{"compound": "Ca2Rh2Ga3Sn", "space_group": "Cm, No. 8", "method": "r²SCAN", "per-atom electron population of the occupied Rh(4d) states": 8.6, "mean energy of the filled rhodium 4d states measured from the Fermi level [eV]": -2.45, "per-atom electron population of the occupied Ga(4s) states": 1.3, "mean energy of the filled gallium 4s states measured from the Fermi level [eV]": -6.42, "per-atom electron population of the occupied Ga(4p) states": 2.3, "mean energy of the filled gallium 4p states measured from the Fermi level [eV]": -2.78}